Q: What does DFT (PBE) give for orthorhombic WMo3 (space group Cmmm) (-3% uniaxial deformation along [010])?
A: The electronic DOS in a window of about ±0.2 eV centered on the Fermi energy is 0.609 states/eV per atom.

Task: estimate the PET-MAD-S 1.6 (machine-learned potential) result for hexagonal Ti3P2S3 (space group P-62m) (-1.5% (0001) biaxial strain, out-of-plane dimension fixed).
Answer: E(ε) − E(0) 8.948 meV atom⁻¹ and mean in-plane normal stress in the tension-positive convention -5.798 GPa

Q: What does WC give for orthorhombic MnCoPtNi (space group Pmmm) (biaxial ε∥ = -2.25%, (100) plane)?
A: The electronic DOS in a window of about ±0.2 eV centered on the Fermi energy is 1.085 states/eV per atom, the mean Fermi speed is 2.614 10⁵ m/s, the spin polarization ratio near the Fermi energy is 32.33 % and the highest spin moment of any atom is 2.770 Bohr magnetons.

Task: estimate the DFT (PBEsol) result for monoclinic Bi4PO4I (space group C2/m) (remark: doubtful: the gap is so narrow that the bands may be inverted).
Answer: electron effective mass m* 0.13 mₑ